When TiTaAu [P4/nmm, tetragonal] is calculated with PBEsol+DMFT, the long-time d-shell moment in the paramagnet (maximum over sites) is 0.137 Bohr magnetons.

When Zr2RhAu [P4/mmm] is calculated with PBEsol+DMFT, the long-time d-shell moment in the paramagnet (maximum over sites) is 0.080 Bohr magnetons, the largest instantaneous d-shell magnetic moment is 1.219 Bohr magnetons and the quasi-particle mass in units of the bare band mass is 1.034.

We ran PBEsol+DMFT on VRuCuZn [F-43m, cubic] and found that its long-time d-shell moment in the paramagnet (maximum over sites) is 0.683 Bohr magnetons, its largest instantaneous d-shell magnetic moment is 1.979 Bohr magnetons and its quasi-particle mass in units of the bare band mass is 1.456.

When MnFeZn4 [P4/mmm] is calculated with PBEsol+DMFT, the long-time d-shell moment in the paramagnet (maximum over sites) is 3.158 Bohr magnetons and the largest instantaneous d-shell magnetic moment is 3.372 Bohr magnetons.

We ran PBEsol+DMFT on Ti2Cu4Ni2B [I4/mmm, tetragonal] and found that its long-time d-shell moment in the paramagnet (maximum over sites) is 0.488 Bohr magnetons, its largest instantaneous d-shell magnetic moment is 1.704 Bohr magnetons and its quasi-particle mass in units of the bare band mass is 1.341.

We ran PBEsol+DMFT on SrCo2Sn2 [I4/mmm, tetragonal] and found that its long-time d-shell moment in the paramagnet (maximum over sites) is 0.308 Bohr magnetons, its largest instantaneous d-shell magnetic moment is 1.439 Bohr magnetons and its quasi-particle mass in units of the bare band mass is 1.546.

We ran PBEsol+DMFT on ScCo2Ag [P4/mmm, tetragonal] and found that its long-time d-shell moment in the paramagnet (maximum over sites) is 0.831 Bohr magnetons, its largest instantaneous d-shell magnetic moment is 1.562 Bohr magnetons and its quasi-particle mass in units of the bare band mass is 2.619.

We ran PBEsol+DMFT on LaCuO3 [R-3c] (-1% biaxial strain in the (10-10) plane) and found that its long-time d-shell moment in the paramagnet (maximum over sites) is 0.108 Bohr magnetons, its largest instantaneous d-shell magnetic moment is 0.941 Bohr magnetons and its quasi-particle mass in units of the bare band mass is 1.314.